Q: What does RPBE//rev-vdW-DF2 give for the reaction Ir(MeCp)(chd)* + H* → Ir(chd)* + MeCpH* on Ir(100) (MeCpH: 1-methylcyclopentadiene, chd: 1,3-cyclohexadiene) (remark: an adsorbate's ring lies on the surface, and has nearly left its metal; the saddle is only one stage's, and another may be higher; the barrier may be far too high, as the path may not begin at the reactant's lowest pose; DFT didn't follow the whole path)?
A: The ETS − EIS, with the reactants adsorbed separately as the initial state is 1.00 eV.